DFT results

| Compound | Symmetry | Method | Permittivity at 633 nm (ε1) | Permittivity at 633 nm (ε2) |
|---|---|---|---|---|
| AlMo5Nb6 | Immm | DFT-r2SCAN | -4.5 | 32 |
| Ru3V | Pmm2 | DFT-r2SCAN | -0.80 | 48 |
| Ir4YSi2 | P42/mnm | DFT-r2SCAN | 8.1 | 22 |
| Sn4IrRhCa2 | Amm2 | DFT-r2SCAN | 2.2 | 14 |
| Ru2Sc2Y | P4/mbm | DFT-r2SCAN | 0.74 | 23 |
| InRuCoTa | F-43m | DFT-r2SCAN | 20 | 17 |
| Pt2IrMg4 | R-3m | DFT-r2SCAN | -11 | 18 |
| In6MgSr | P4/mmm | DFT-r2SCAN | -15 | 24 |
| Ag2MgBa | Pmmn | DFT-r2SCAN | -9.9 | 9.7 |
| Ga2IrRhTi2Li2 | P-4m2 | DFT-r2SCAN | 20 | 30 |
| Pd6Ba2BSb | R-3m | DFT-r2SCAN | -0.23 | 18 |
| Sn4SbSe3 | I4/mmm | r2SCAN+rVV10 | -0.71 | 33 |